ωB97M-V/SMD//B3LYP-D4 with no outer waters gives [Y(C2O4)2(H2O)4]- in aqueous media (dodecahedral, singlet, ligand bound by 4 carboxyl O; ligand, in any protonation state: oxalate) a WBI_min(Y–O_carboxyl) of 0.36, a highest Y–O(carboxyl) Wiberg bond order of 0.39, a lowest Y–O(H2O) WBI of 0.27 and a maximum Y–OH₂ Wiberg bond index of 0.29.